[HISS+SOC] Cu2InGaSe4 (copper indium gallium selenide) [I-4]: calculated band gap = 1.58 eV
[PBEsol+DMFT] Fe3SnAl2 intermetallic [P4/mmm]: calculated band gap = 0.00 eV
[DFT-LDA] Ni2AlSi [Fm-3m]: calculated band gap = 0.00 eV
[HSE06 hybrid DFT] RbLiGa2S4 (rubidium lithium gallium sulfide) [I-4], +3% biaxial strain in the (100) plane, other dimensions held: calculated band gap = 3.38 eV
[HSE06 hybrid DFT] MgZnS2 (magnesium zinc sulfide) [I-42d], +2% uniaxial strain along [110]: calculated band gap = 3.81 eV
[rVV10] PbBi2S4 [R-3m]: calculated band gap = 0.62 eV
[HSE06 hybrid DFT] ScGa4AlSb6 (scandium gallium aluminum antimonide) [P3m1]: calculated band gap = 0.95 eV
[HISS] Cs2GaF5 (cesium gallium fluoride) [P4/mmm]: calculated band gap = 8.70 eV
[HISS+SOC] Ba6MgZnSe8 [R32]: calculated band gap = 2.77 eV
[HSE06 hybrid DFT] Lu2Pd2Si [Immm]: calculated band gap = 0.00 eV
[TASK] ZrSSe [P3m1], at 3 GPa: calculated band gap = 0.99 eV [experiment: ZrSSe (P-3m1): band gap 1.46 eV (single crystal, n-type, approximate)]
[TASK] Mg2SnZn2Te5 [Imm2]: calculated band gap = 1.89 eV
[HSE06 hybrid DFT] SrGa2P2 [P63/mmc], on the lattice of SrAl2P2: calculated band gap = 0.77 eV
[r2SCAN+D3(BJ)] MgAl2Se4 [Fd-3m]: calculated band gap = 2.20 eV
[GGA-PBEsol] Hg2ZnSSe2 [P3m1]: calculated band gap = 0.00 eV
[HSE03] Ge3Te4 [R-3m], on the lattice of Sn3Te4: calculated band gap = 0.00 eV